Simulation summary

Within PBEsol, AgCu7O4 (space group C2/m) is found to have a m_e* of 0.86 m_0.